Simulation summary

[MACE-MPA-0 (machine-learned potential)] TaWMo₂N₄ (space group P3m1), neutral antisite Mo on the W sublattice, 32-atom cell, μi = μi(pure element): formation energy = -0.48 eV
[r2SCAN meta-GGA] TaMoSe₄ (space group P6̄m2), neutral antisite Se on the Mo sublattice, 24-atom cell, μi = μi(pure element) (remark: doubtful: it includes the strain energy of another functional's geometry): formation energy = 5.11 eV
[DFT (PBEsol)] anatase TiO₂ (space group I4₁/amd), neutral O vacancy, O-rich limit, 30-atom supercell: formation energy = 5.00 eV
[MACE-MPA-0 (machine-learned potential)] Al4AsP3 (space group P-43m), neutral As interstitial, 32-atom cell, from the pure elements: formation energy = 3.27 eV
[DFT (PBE)] SnGe₇Si₄ (space group P3m1), neutral antisite Si on the Ge sublattice (site 4 of 7), 48-atom cell, μi = μi(pure element): formation energy = 0.03 eV
[MACE-MPA-0 (machine-learned potential)] Sn₃Ge₃N₈ (space group R3̄m), neutral Li interstitial, 28-atom cell, μi = μi(pure element): formation energy = 0.63 eV
[DFT (PBE)] BaSrNiAsO₆ (space group F4̄3m), neutral Ba vacancy, 40-atom cell, μi = μi(pure element) (remark: doubtful: it includes the strain energy of another functional's geometry): formation energy = 7.96 eV
[MACE-MPA-0 (machine-learned potential)] Ba2YCu3O8 (space group P4/mmm), neutral Cu vacancy (6-fold site), 28-atom cell, from the pure elements: formation energy = 3.26 eV
[WC] LiCrO₂ (space group C2/m), neutral O vacancy, 32-atom cell, μi = μi(pure element) (remark: doubtful: it includes the strain energy of another functional's geometry): formation energy = 5.10 eV
[DFT (PBEsol)] Al3InP2Sb2 (space group P1), neutral In-on-Al antisite (site 1 of 3), 32-atom cell, from the pure elements (remark: doubtful: it includes the strain energy of another functional's geometry): formation energy = 0.43 eV
[PET-MAD-S 1.6 (machine-learned potential)] In₂SeS (space group P3̄m1), neutral S vacancy, 32-atom cell, μi = μi(pure element) (remark: doubtful: it includes the strain energy of another functional's geometry): formation energy = 2.88 eV
[DFT (PBE)] Cd₃Hg₂S₄Se (space group Cm), neutral antisite Se on the S sublattice (site 3 of 4), 30-atom cell, μi = μi(pure element): formation energy = -0.04 eV